Relaxed structures from a DFT study of ZrCp(NMe2)3 adsorbed on α-cristobalite SiO2(101) with 4.9 Si-CH3 per nm²

They can include metastable forms and reference structures, such as a clean host or a free molecule. Learned potentials proposed many of the starting structures, and made any amorphous part.

A slab (C19H55N3O56Si32Zr), relaxed in r2SCAN+rVV10 with the first 40 atoms held:
166
Lattice="12.8567 0 0 -2.0524 12.6918 0 0 0 33" pbc="T T F"
H 7.08 2.814 5
H 3.353 5.987 5
H -0.375 9.16 5
H 8.755 12.333 5
H 1.73 0.184 5.474
H 10.859 3.357 5.474
H 7.132 6.53 5.474
H 3.405 9.703 5.474
O 5.86 1.102 6.332
O 2.133 4.275 6.332
O 11.262 7.448 6.332
O 7.535 10.621 6.332
Si 6.589 2.542 6.355
Si 2.862 5.715 6.355
Si -0.866 8.888 6.355
Si 8.264 12.061 6.355
Si 2.254 0.294 6.843
O 9.267 0.518 6.773
Si 11.383 3.467 6.843
O 5.539 3.691 6.773
Si 7.656 6.64 6.843
O 1.812 6.864 6.773
Si 3.929 9.813 6.843
O 10.941 10.037 6.773
O 0 2.816 6.898
O 9.129 5.989 6.898
O 5.402 9.162 6.898
O 1.675 12.335 6.898
Si 5.232 0.017 7.345
O 2.383 1.84 7.29
Si 1.505 3.19 7.345
O 11.512 5.013 7.29
Si 10.634 6.363 7.345
O 7.785 8.186 7.29
Si 6.907 9.536 7.345
O 4.058 11.358 7.29
O 7.806 2.577 7.414
O 4.078 5.75 7.414
O 0.351 8.923 7.414
O 9.48 12.096 7.414
Si 9.103 1.72 7.844
Si 5.376 4.892 7.844
Si 1.647 8.066 7.838
Si 10.778 11.239 7.84
O 10.41 2.671 7.865
O 6.68 5.846 7.865
O 2.954 9.017 7.866
O -0.774 12.192 7.865
O 5.28 0.631 8.842
O 1.548 3.801 8.844
O 10.676 6.995 8.837
O 6.958 10.145 8.839
O 8.886 1.141 9.332
O 5.179 4.295 9.329
O 1.417 7.466 9.315
O 10.566 10.642 9.322
Si 4.754 0.356 10.343
Si 1.024 3.523 10.344
O 9.427 5.244 10.306
Si 10.149 6.69 10.331
Si 6.42 9.878 10.334
O 0.284 2.089 10.373
O 5.671 8.45 10.38
O 1.95 11.621 10.367
O 5.384 11.048 10.726
O 11.003 0.597 10.815
Si 9.533 1.266 10.805
O 3.717 1.52 10.765
Si 5.821 4.447 10.803
O -0.017 4.677 10.778
O 3.546 6.927 10.772
Si 2.084 7.61 10.775
O 9.096 7.826 10.796
O -0.168 10.11 10.812
Si -1.637 10.778 10.79
O 7.289 3.779 10.857
O 5.958 5.997 11.244
O 2.244 9.159 11.217
O -1.5 12.325 11.247
O 9.679 2.809 11.285
Si 8.79 4.17 11.346
Si 5.018 7.321 11.342
Si 1.32 10.491 11.345
O 5.964 0.391 11.418
Si 12.491 0.971 11.35
O 2.241 3.565 11.412
O 11.362 6.722 11.405
O 7.641 9.915 11.396
O 8.577 0.488 11.844
O 1.125 6.856 11.831
O 10.261 10.002 11.828
Si 3.554 2.714 11.853
O 4.857 3.683 11.85
Si -0.175 5.885 11.853
Si 8.944 9.056 11.852
Si 5.22 12.212 11.85
C 8.761 4.897 13.038
H 8.053 5.729 13.032
C 12.383 1.554 13.099
C 4.842 7.866 13.094
C 1.236 11.053 13.1
H 11.605 2.317 13.171
H 4.073 8.637 13.154
H 0.416 11.764 13.217
H 9.732 5.298 13.332
H 2.153 11.54 13.435
H 0.454 1.993 13.468
H 5.757 8.267 13.532
H 4.246 10.706 13.51
C 5.024 11.47 13.518
C 3.378 2.064 13.568
C -0.333 5.266 13.581
C 8.743 8.485 13.59
H 2.555 1.356 13.659
H 11.731 4.527 13.694
H 4.512 7.022 13.703
H 7.876 7.836 13.714
H 12.108 0.727 13.757
H 8.437 4.196 13.808
H 1.04 10.204 13.759
H 5.959 10.989 13.815
H 4.296 1.545 13.854
H 0.606 4.799 13.887
H 9.626 7.931 13.916
H 6.679 2.643 14.006
H 9.224 1.864 14.226
H 3.211 2.878 14.278
H -0.536 6.09 14.269
H 8.619 9.344 14.254
H 4.772 12.211 14.275
H 6.171 5.489 14.414
C 7.089 2.039 14.804
C 8.434 1.631 14.924
H 5.336 4.14 15.199
C 5.877 5.068 15.388
H 10.901 2.432 15.645
H 8.032 6.624 15.694
H 5.172 5.781 15.844
C 6.371 1.507 15.902
C 8.552 0.842 16.093
H 5.321 1.655 16.111
H 11.789 3.872 16.153
N 7.014 4.846 16.247
H 9.461 0.39 16.464
C 11.174 3.032 16.511
C 7.656 6.104 16.587
C 7.276 0.761 16.697
Zr 7.964 3.166 16.967
H 6.958 6.784 17.098
H 11.822 2.419 17.159
N 10.003 3.5 17.221
H 8.509 5.945 17.253
H 7.033 0.234 17.608
H 10.95 5.22 18.028
C 10.415 4.314 18.354
H 5.72 4.578 18.751
N 7.278 3.195 18.913
H 9.554 4.625 18.949
H 11.096 3.76 19.018
H 8.733 1.762 19.413
C 6.13 3.87 19.473
H 5.332 3.165 19.755
C 7.861 2.261 19.852
H 7.149 1.48 20.163
H 6.399 4.426 20.385
H 8.205 2.769 20.766
